Computed values

Crystal  Symmetry  Functional  Result
(0001) MoMn₄Ru₃ surface  P6̄m2  r²SCAN  surface energy 2.00 J m-2
Au₂RuMoO₆  P3  r²SCAN  average volume per atom 13.4 Å³/atom
Cs₄VS₅  C2/m  r²SCAN  magnetization M 0.00 μB/atom
Mg₄BeSi₅F₃₀  P1  r²SCAN  average volume per atom 10.8 Å³/atom